DFT results

FrN2Nb [Fd-3m, cubic]
functional: HSE06
cell volume per atom: 22.0 Å³/atom

AlInLi2S3Se [P1, triclinic], +0.8% biaxial strain in the (001) plane
functional: PET-MAD-S 1.6 (machine-learned potential)
cell volume per atom: 22.3 Å³/atom

CaF2 [Pnma, orthorhombic]
functional: PET-MAD-S 1.6 (machine-learned potential)
lowest zone-centre optic mode frequency (negative when imaginary): 92.26 cm⁻¹

STeZn2 [P3m1, trigonal], +2.4% biaxial strain in the (11-20) plane
functional: r²SCAN
cell volume per atom: 24.7 Å³/atom

Hf3TaNi2 [Fmm2]
functional: HSE06
heat of formation: -0.24 eV per atom

CSi5 [I-4m2, tetragonal], +0.75% biaxial strain in the (001) plane
functional: PBEsol
electronic DOS in a window of about ±0.2 eV centered on the Fermi energy: 0.060 states/eV per atom
E_strained − E_unstrained: 1.102 meV/atom
average in-plane stress (σxx + σyy)/2 (tensile > 0): 1.474 GPa

Mg5Se4Te [R3m, rhombohedral]
functional: SevenNet-0 (machine-learned potential)
incompressibility: 43 GPa

HfHgI6 [R-3, rhombohedral]
functional: r²SCAN
mh* (harmonic average over directions): 0.758 m₀
elastic stiffness coefficient c11: 26.67 GPa
elastic stiffness coefficient c12: 13.64 GPa
elastic stiffness coefficient c13: 12.65 GPa
elastic stiffness coefficient c33: 40.69 GPa